## IrInScO₆ (P321)
r2SCAN results
magnetic moment: 0.00 μB/atom